r²SCAN+rVV10 predicts that a surface Ir atom (bonded to 9 Ir, and to N of the adsorbate; 1.1 Å below the adsorbate-free surface's top heavy atom) beside intact adsorbed tBuNH2 on Ir(111) with a quarter monolayer of O adsorbed at fcc hollows in a (2×2) pattern (adsorbate coverage of 0.98 per nm²) has a min. Ir-Ir bond distance of 2.72 Å, a maximum Ir–Ir bond length of 2.77 Å and a bond length between surface Ir and adsorbate N of 2.18 Å.